Computed values

| Formula | Case | Method | Remark | Result |
|---|---|---|---|---|
| amorphous SiO$_{2}$ surface with a coverage of 4.1 OH/nm² | etch step (*O)2SiF2 + MeOH(g) → (*O)SiF2(OCH3) + *OH (MeOH breaking the Si-O back bond; once the site has reacted with 1 HF), at the Si atom initially bonded to two F (1.57, 1.58 Å) and two O (1.59, 1.61 Å), 1.61 Å bond cleaved, 1.45 nm² surface cell | HSE06-D3(BJ)//r²SCAN+rVV10 with a ωB97M-V cluster correction | not checked against measurements; one patch of a glass that a learned potential made; one site of one small amorphous model; the surface is metastable, as it has a lower form | adsorption energy E$_{ads}$ before reaction (negative = exothermic) -0.84 eV; ΔE (separated reactants → product) -0.37 eV |
| unpassivated Si(100) p(2×2) surface with buckled dimers | reaction SiMe3Cl → SiMe3* + Cl* (dissociative adsorption), periodic surface cell, 1.18 nm² | rev-vdW-DF2//r²SCAN+rVV10 | not checked against measurements | E$_{ads}$ before reaction (negative = bound) -0.65 eV; reaction energy ΔE, separated reactants → product -2.09 eV; energy of the product at the best site found, relative to the separated reactants -2.18 eV |
| hydroxylated α-Al2O3(1-102), with 4.1 terminal OH and 4.1 bridging OH per nm² | reaction O-H* + SiMe3(NMe2) → O-SiMe3* + HNMe2 (first ligand exchange), 1.22 nm² cell | HSE06-D3(BJ)//r²SCAN+rVV10 | not checked against measurements; other bonds change too | E$_{ads}$ before reaction (negative = bound) -0.95 eV; energy change on going from the separated reactants to the separated products -1.12 eV; energy of the adsorbed products relative to the separated reactants, before desorption -1.70 eV; desorption energy of the gas-phase product 0.58 eV |
| H-covered Si(001)-2×1 | reaction GeH4(g) + H* → GeH3* + H2(g) (exchange with a surface group; the molecule's Ge atom gives one of its own H atoms to the leaving group, and takes the surface's) at a surface Ge atom next to Si, 2.36 nm² cell | ωB97M-V//r²SCAN+rVV10 with a CCSD(T) cluster correction | not checked against measurements | E$_{ads}$ before reaction (negative = bound) -0.26 eV; energy change on going from the separated reactants to the separated products -0.44 eV; energy of the adsorbed products relative to the separated reactants, before desorption -0.47 eV; desorption energy of the gas-phase product 0.03 eV |